Computed values

carbon dioxide (CO2) (Cmce, no. 64) was studied in optB86b-vdW, where its harmonic average of the effective mass of holes over crystal directions equals 2.872 m_e.
Within rev-vdW-DF2, Sc2Si4O11 (P-1, no. 2) (-0.8% strain applied along the [100] axis) (remark: doubtful) is found to have a harmonic average of the effective mass of holes over crystal directions of 5.902 m_e.